{"compound": "Ga5CuO8", "space_group": "F-43m", "system": "substitutional S impurity at the O site (S_O) (next to 4 Ga), 1 out of 16", "method": "r2SCAN+D4", "DOS within ~0.4 eV of EF [states/eV per atom]": 0.231, "net spin magnetisation per cell [μ_B]": 0.054, "largest single-site spin moment (m_max) [μ_B]": 0.051}
{"compound": "MgScCu2Ga2", "space_group": "P-3m1", "method": "N12", "DOS within ~0.4 eV of EF [states/eV per atom]": 0.444}
{"compound": "LaPtSn", "space_group": "P31m", "system": "Sb substituting for Sn, 1 in 9", "method": "optB88-vdW", "DOS within ~0.4 eV of EF [states/eV per atom]": 0.460}
{"compound": "Ni6CuIn5", "space_group": "P-6m2", "system": "Co substituting for Ni, 1 in 18", "method": "HSE06", "DOS within ~0.4 eV of EF [states/eV per atom]": 0.339}